{"compound": "rhombohedral Pd3S8", "space_group": "R-3, No. 148", "system": "(10-11)-oriented surface", "method": "RPBE", "O adsorption energy (RPBE) [eV]": 1.38}
{"compound": "hexagonal IrMn3", "space_group": "P6_3/mmc, No. 194", "system": "(0001)-oriented surface", "method": "RPBE", "O adsorption energy (RPBE) [eV]": -1.04, "N adsorption energy (RPBE) [eV]": -0.68, "difference in energy of adsorption (N minus O) at the GGA-RPBE level [eV]": 0.359}
{"compound": "rocksalt ThC", "space_group": "Fm-3m, No. 225", "system": "(100)-oriented surface", "method": "RPBE", "O adsorption energy (RPBE) [eV]": -1.13}
{"compound": "orthorhombic Al2Zn10Ca", "space_group": "Fmmm, No. 69", "system": "(111)-oriented surface", "method": "RPBE", "remark": "relaxed again to a volume 9% larger than its try's", "O adsorption energy (RPBE) [eV]": -0.93, "energy of adsorption of CO (GGA-RPBE) [eV]": -0.33, "RPBE adsorption energy difference ΔE_O − ΔE_CO [eV]": -0.60}
{"compound": "monoclinic Al3Au2Ca", "space_group": "C2/m, No. 12", "system": "(11-3)-oriented surface", "method": "RPBE", "O adsorption energy (RPBE) [eV]": -1.91}
{"compound": "tetragonal W4Ta3", "space_group": "I4/mmm, No. 139", "method": "RPBE", "remark": "−2.28 eV on another face", "O adsorption energy (RPBE) [eV]": -2.02}
{"compound": "B2 AlIr", "space_group": "Pm-3m, No. 221", "system": "(110)-oriented surface", "method": "RPBE", "O adsorption energy (RPBE) [eV]": 0.04}
{"compound": "Ti3GeN2", "space_group": "P63/mmc", "system": "(10-10) surface, slab: large", "method": "RPBE", "O adsorption energy (RPBE) [eV]": -0.776}
{"compound": "FePd2Au", "space_group": "P4/mmm", "system": "(111) surface, slab: large", "method": "RPBE", "O adsorption energy (RPBE) [eV]": 0.78, "energy of adsorption of CO (GGA-RPBE) [eV]": -0.90, "RPBE adsorption energy difference ΔE_O − ΔE_CO [eV]": 1.681}
{"compound": "orthorhombic ZnRh2Y2", "space_group": "Immm, No. 71", "system": "(001)-oriented surface", "method": "RPBE", "O adsorption energy (RPBE) [eV]": -2.10, "energy of adsorption of OH (GGA-RPBE) [eV]": -1.96, "RPBE adsorption energy difference ΔE_O − ΔE_OH [eV]": -0.13}
{"compound": "hexagonal Nb3MnS6", "space_group": "P6_322, No. 182", "system": "(0001)-oriented surface", "method": "RPBE", "O adsorption energy (RPBE) [eV]": 1.08, "energy of adsorption of CO (GGA-RPBE) [eV]": -0.84, "RPBE adsorption energy difference ΔE_O − ΔE_CO [eV]": 1.93}
{"compound": "tetragonal Al3Pt12Ta", "space_group": "P4/mmm, No. 123", "system": "(114)-oriented surface", "method": "RPBE", "O adsorption energy (RPBE) [eV]": -0.48, "C adsorption energy (RPBE) [eV]": 2.05, "difference in energy of adsorption (C minus O) at the GGA-RPBE level [eV]": 2.521}
{"compound": "tetragonal In4CdCu", "space_group": "P4/mcc, No. 124", "system": "(100)-oriented surface", "method": "RPBE", "remark": "relaxed again to a volume 11% larger than its try's", "O adsorption energy (RPBE) [eV]": 0.80, "energy of adsorption of CO (GGA-RPBE) [eV]": -0.01, "RPBE adsorption energy difference ΔE_O − ΔE_CO [eV]": 0.81}
{"compound": "orthorhombic Ce3B2N4", "space_group": "Immm, No. 71", "system": "(101)-oriented surface", "method": "RPBE", "O adsorption energy (RPBE) [eV]": -2.365}
{"compound": "rhombohedral Ba4O3", "space_group": "R-3m, No. 166", "system": "(0001)-oriented surface", "method": "RPBE", "O adsorption energy (RPBE) [eV]": -2.42, "Cl adsorption energy (RPBE) [eV]": -2.97, "difference in energy of adsorption (O minus Cl) at the GGA-RPBE level [eV]": 0.55}
{"compound": "trigonal V3TiC2As2", "space_group": "P3m1, No. 156", "system": "(0001)-oriented surface", "method": "RPBE", "O adsorption energy (RPBE) [eV]": -1.00}
{"compound": "cubic GaCo10B3", "space_group": "Fm-3m, No. 225", "system": "(110)-oriented surface, slab: large", "method": "RPBE", "O adsorption energy (RPBE) [eV]": -0.81}
{"compound": "orthorhombic RuMn3", "space_group": "Cmcm, No. 63", "system": "(001)-oriented surface", "method": "RPBE", "O adsorption energy (RPBE) [eV]": -1.18, "N adsorption energy (RPBE) [eV]": -1.05, "difference in energy of adsorption (N minus O) at the GGA-RPBE level [eV]": 0.129}
{"compound": "C15 HfW2", "space_group": "Fd-3m", "method": "RPBE", "O adsorption energy (RPBE) [eV]": -3.01}
{"compound": "tetragonal AlZn2Ta", "space_group": "P4/mmm, No. 123", "system": "(111)-oriented surface", "method": "RPBE", "O adsorption energy (RPBE) [eV]": -1.52}
{"compound": "hexagonal Sn3CuNb5", "space_group": "P6_3/mcm, No. 193", "system": "(10-10)-oriented surface", "method": "RPBE", "O adsorption energy (RPBE) [eV]": -1.76}
{"compound": "trigonal Al2CaSi2", "space_group": "P-3m1, No. 164", "system": "(10-11)-oriented surface", "method": "RPBE", "O adsorption energy (RPBE) [eV]": -0.874}
{"compound": "rhombohedral NbTa2C2", "space_group": "R-3m, No. 166", "system": "(0001)-oriented surface", "method": "RPBE", "O adsorption energy (RPBE) [eV]": -2.00}
{"compound": "spinel LiTi2O4", "space_group": "Fd-3m", "system": "(100) surface", "method": "RPBE", "O adsorption energy (RPBE) [eV]": -1.11, "Cl adsorption energy (RPBE) [eV]": -1.70, "difference in energy of adsorption (O minus Cl) at the GGA-RPBE level [eV]": 0.59}